When Al2 Bi1 Ni6 Sb1 (No. 25) is calculated with SCAN (remark: doubtful: it includes the strain energy of another functional's geometry), the formation enthalpy is -0.11 eV per atom.
When Ca2 O6 Sn1 Ti1 (No. 25) is calculated with DFT (PBE), the formation enthalpy is -2.58 eV per atom.
We ran PET-MAD-S 1.6 (machine-learned potential) on Nb1 P1 (No. 194) (remark: doubtful: it relaxed to a cell whose proportions differ from the given one's by over 8%) and found that its formation enthalpy is -0.71 eV per atom.
We ran DFT (PBEsol) on Nb1 O6 Sr2 Ti1 (No. 123) and found that its formation enthalpy is -3.15 eV per atom.